Simulation summary

## K-for-W substitution in amorphous Ru46W28N26, mean value over the sites sampled
r2SCAN meta-GGA results
remark: a learned potential made the glass
Bader charge on the K atom: 0.65 e
atoms-in-molecules (AIM) volume of K: 13.8 Å³
local moment on the K atom: 0 μB
distance from K to its nearest neighbor: 2.45 angstrom

## WC (P-6m2), K on W's site
r2SCAN meta-GGA results
Bader charge on K: 0.55 e
atomic magnetic moment of potassium: 0.08 μB
Ω_rel: 8.5 Å³
minimum K-C distance: 2.40 angstrom
minimum K-W distance: 2.84 angstrom